We ran DFT-r2SCAN on Ba7Au4Zn (Cm) and found that its nearest-neighbour bond length d(Ba–Au) is 3.24 Å and its nearest-neighbour bond length d(Ba–Zn) is 3.36 Å. We ran r2SCAN+U on K3Sr2NpO6 (C2/m) and found that its energy above the convex hull is 0.0 meV/atom and its theoretical density is 4.94 g/cm3. When FrPdH (Cmcm) is calculated with r2SCAN+rVV10, the hole effective mass along the c axis is 0.60 m_e. When Zr3Ni4Si4 (Immm) is calculated with DFT-r2SCAN, the heat of formation is -0.91 eV atom⁻¹. When Ag2Zn2TeO6 (C2/m) is calculated with DFT-r2SCAN, the hole effective mass at 3° from [10−1] is 1.3 m_e, the effective mass of holes in the b direction is 1.6 m_e and the hole effective mass at 7° from [101] is 4.0 m_e. We ran DFT-r2SCAN on AcSb5O12 (R-3m) and found that its calculated rate of change of the minimum vertical gap with the natural logarithm of volume is -4.91 eV and its incompressibility K is 85.1 GPa. When CrCoNi14 (Amm2) is calculated with DFT-r2SCAN, the density of electronic states at ε_F is 1.13 per eV per atom. We ran r2SCAN+rVV10 on NaCuSbTe3 (P2_1/m) and found that its product of resistivity and electron mean free path along the least favourable axis is 137 ×10⁻¹⁶ Ω m². We ran DFT-r2SCAN on Sc2VIr5B2 (P4/mbm) and found that its nearest-neighbour bond length d(Ir–B) is 2.19 Å, its nearest-neighbour bond length d(V–Ir) is 2.64 Å and its nearest-neighbour bond length d(Sc–B) is 2.66 Å. We ran r2SCAN+U+rVV10 on RbTiI3 (C2/m) and found that its spacing between the uppermost valence band and the next one of like spin is 0.04 eV. When CrPt9In2 (P4/mmm) is calculated with DFT-r2SCAN, the occupation n_5p per In atom is 2.1 and the indium 5p band centre (filled states only, Fermi level at zero) is -4.81 eV. When C17H12MnNO4 (P-1) is calculated with r2SCAN+rVV10, the hole band mass in a direction inclined at 3° to [001] is 14 m_e.